Computed values

According to RPBE//rev-vdW-DF2, CCCHO* dissociation into HCO* and C2* on Mo(110) has an ETS − EIS, with the adsorbed reactant as initial state of 0.94 eV.
According to optB88-vdW//rev-vdW-DF2, the elementary step RuOF₄* + * → RuF₄* + O* on Ru(0001) (remark: the same calculation in rev-vdW-DF2 missed its lab check; the saddle has no imaginary mode on a rigid slab) has an ETS − EIS, with the adsorbed reactant as initial state of 0.05 eV and a transition-state energy relative to the gas-phase reactant of -4.64 eV.
At the optB88-vdW//rev-vdW-DF2 level, the elementary step PF₂O* + * → PFO* + F* on Rh(211) (remark: the same calculation in rev-vdW-DF2 missed its lab check) shows an ETS − EIS, with the adsorbed reactant as initial state of 0.87 eV.